Calculated properties

| compound | case | method | remark | result |
|---|---|---|---|---|
| a-In-Ga-O (cation ratio In:Ga = 3:1) | In atom (bonded to 5 O; 3.92 Å from the defect) at an O vacancy holding two H (charge 0; as two H on metals; the missing O was bonded to 2 In and 2 Ga; nearest metals Ga at 2.1 Å, In at 2.1 Å, Ga at 2.2 Å, In at 2.5 Å and Ga at 3.3 Å) | LAK on r²SCAN geometries | such values missed their lab check, which had only other elements; a learned potential made the glass | C_Q(¹¹⁵In) -296 MHz |
| In2O3 in the amorphous phase | In atom (bonded to 4 O; to 5 O without the defect; 3.34 Å from the defect) at an O vacancy (charge +2; the missing O was bonded to 3 In; nearest metals In at 2.1 Å, In at 2.5 Å, In at 3.3 Å, In at 3.4 Å and In at 3.5 Å) | HSE06 on r²SCAN geometries | such values missed their lab check, which had only other elements; a learned potential made the glass; includes a lasting rearrangement of the glass | C_Q(¹¹⁵In) 214 MHz |
| amorphous InGaZnO4 with a low mass density of 5.24 g cm⁻³ | In atom (bonded to 5 O; 2.67 Å from the defect) at interstitial H (charge -1; as a hydroxyl; nearest metals Zn at 2.4 Å, In at 2.7 Å, Zn at 2.8 Å, In at 2.9 Å and In at 2.9 Å) | r2SCAN | such values missed their lab check, which had only other elements; a learned potential made the glass; it may ionize in a larger cell; metals trap two of the electrons, and in HSE06 such forms are almost never as stable as charge +1 | C_Q(¹¹⁵In) -122 MHz; quadrupole asymmetry parameter η 0.24 |
| amorphous multicomponent oxide with In, Ga and Zn cations in a mole ratio of 5:1:6 | In atom (with a share of the trapped electrons; neighbours O at 2.10, 2.21, 2.26 and 2.60 Å; nearest metal In at 2.86 Å; 4.55 Å from the defect) at interstitial H (charge -1; as a hydroxyl; nearest metals Zn at 2.4 Å, Zn at 2.5 Å, In at 2.6 Å, In at 2.6 Å and In at 3.1 Å) | r2SCAN | such values missed their lab check, which had only other elements; a learned potential made the glass; it may ionize in a larger cell; metals trap two of the electrons, and in HSE06 such forms are almost never as stable as charge +1; includes a lasting rearrangement of the glass | C_Q(¹¹⁵In) -324 MHz; quadrupole asymmetry parameter η 0.15 |
| amorphous multicomponent oxide with In, Ga and Zn cations in a mole ratio of 3:1:2 | In atom (bonded to 6 O at 2.12 to 2.42 Å), defect-free, melt-quenched sample 6 | HSE06 on r²SCAN geometries | such values missed their lab check, which had only other elements; a learned potential made the glass | C_Q(¹¹⁵In) -114 MHz |
| amorphous multicomponent oxide with In, Ga and Zn cations in a mole ratio of 2:1:2 | In atom (bonded to 6 O; 3.86 Å from the defect) at interstitial H (charge +1; as a hydroxyl; nearest metals Zn at 2.5 Å, Zn at 2.5 Å, Zn at 2.5 Å, In at 2.6 Å and In at 2.7 Å) | LAK on r²SCAN geometries | such values missed their lab check, which had only other elements; a learned potential made the glass; the structure isn't a minimum in HSE06 | C_Q(¹¹⁵In) 345 MHz |
| amorphous multicomponent oxide with In, Ga and Zn cations in a mole ratio of 2:1:1 | In atom (bonded to 5 O and 1 H; to 5 O without the defect; 1.96 Å from the defect) at an O vacancy holding one H (charge +1; as H on metal; the missing O was bonded to 3 In and 1 Ga; nearest metals In at 2.0 Å, Ga at 2.0 Å, In at 2.7 Å, In at 3.3 Å and Ga at 3.6 Å) | r2SCAN | such values missed their lab check, which had only other elements; a learned potential made the glass | C_Q(¹¹⁵In) -215 MHz; quadrupole asymmetry parameter η 0.89 |
| amorphous multicomponent oxide with In, Ga and Zn cations in a mole ratio of 10:1:1 | In atom (with a share of the trapped electrons; neighbours O at 2.13, 2.15, 2.18 and 2.59 Å; nearest metal In at 2.91 Å; 4.44 Å from the defect) at interstitial H (charge -1; as a hydroxyl; nearest metals Ga at 2.4 Å, In at 2.4 Å, Zn at 2.6 Å, In at 2.8 Å and In at 3.1 Å) | r2SCAN | such values missed their lab check, which had only other elements; a learned potential made the glass; metals trap two of the electrons, and in HSE06 such forms are almost never as stable as charge +1; includes a lasting rearrangement of the glass | C_Q(¹¹⁵In) -247 MHz; quadrupole asymmetry parameter η 0.36 |
| amorphous In-Ga-Zn oxide (In:Ga:Zn = 5:1:3) | In atom (bonded to 6 O; 3.90 Å from the defect) at interstitial H (charge +1; as a hydroxyl; nearest metals Zn at 2.4 Å, In at 2.7 Å, Ga at 2.8 Å, In at 2.8 Å and Zn at 3.0 Å) | HSE06 on r²SCAN geometries | such values missed their lab check, which had only other elements; a learned potential made the glass | C_Q(¹¹⁵In) -141 MHz |
| a-In-Zn-O (cation ratio In:Zn = 1:1) | In atom (bonded to 5 O; 3.46 Å from the defect) at an O vacancy (charge 0; the missing O was bonded to 3 In and 1 Zn; nearest metals Zn at 1.9 Å, In at 2.1 Å, In at 2.2 Å, In at 2.7 Å and Zn at 3.3 Å) | HSE06 on r²SCAN geometries | such values missed their lab check, which had only other elements; a learned potential made the glass; the structure isn't a minimum in HSE06; it may ionize in a larger cell | C_Q(¹¹⁵In) 210 MHz |
| amorphous multicomponent oxide with In, Ga and Zn cations in a mole ratio of 4:2:3 | In atom (bonded to 5 O and 1 H; to 5 O without the defect; 1.87 Å from the defect) at interstitial H (charge -1; as H on metal; nearest metals Zn at 1.8 Å, In at 1.9 Å, Zn at 3.0 Å, Zn at 3.1 Å and In at 3.2 Å) | HSE06 on r²SCAN geometries | such values missed their lab check, which had only other elements; a learned potential made the glass; usually not the lowest form at this charge | C_Q(¹¹⁵In) 120 MHz |
| amorphous In-Ga-Zn oxide (In:Ga:Zn = 4:1:1) | In atom (neighbours O at 2.06, 2.14, 2.14, 2.25 and 2.27 Å; H at 1.95 Å; nearest metal In at 3.20 Å; 1.95 Å from the defect) at an O vacancy holding two H (charge 0; as two H on metals; the missing O was bonded to 3 In and 1 Zn; nearest metals In at 2.1 Å, In at 2.1 Å, In at 2.1 Å, In at 3.3 Å and In at 3.8 Å) | LAK on r²SCAN geometries | such values missed their lab check, which had only other elements; a learned potential made the glass; includes a lasting rearrangement of the glass | C_Q(¹¹⁵In) 75 MHz; quadrupole asymmetry parameter η 0.73 |
| a-In-Zn-O (cation ratio In:Zn = 1:2) | In atom (bonded to 6 O; 2.98 Å from the defect) at interstitial H (charge -1; as a hydroxyl; nearest metals In at 2.6 Å, Zn at 2.7 Å, In at 2.8 Å, Zn at 2.8 Å and Zn at 2.9 Å) | LAK on r²SCAN geometries | such values missed their lab check, which had only other elements; a learned potential made the glass; metals trap two of the electrons, and in HSE06 such forms are almost never as stable as charge +1; includes a lasting rearrangement of the glass | C_Q(¹¹⁵In) -277 MHz |